transition-state theory on rev-vdW-DF2//r²SCAN+rVV10 (no better than guessing on published processes) run on adsorbate-free Ru(0001) against non-crystalline Si₃N₄ with 4.3 NH₂ and 4.3 NH per square nanometre, initial uptake of bis(ethylcyclopentadienyl)ruthenium after the inhibitor acetic acid (100 Pa; a layer with a one-molecule gap in each cell wherever it stays), precursor partial pressure 10 Pa (remark: this method missed its lab check on sticking probabilities; first steps on ideal surfaces, not a film's selectivity; one patch of a glass that a learned potential made; the slab has a lower form; this approach missed its lab check on selectivity; uptake on Ru(0001) is rough; uptake on Si3N4 is rough) finished: log10 of the relative uptake rate on Ru(0001) versus Si₃N₄ at 150 °C = 20.0, log10 of the relative uptake rate on Ru(0001) versus Si₃N₄ at 250 °C = 16.1, log10 of the relative uptake rate on Ru(0001) versus Si₃N₄ at 350 °C = 13.5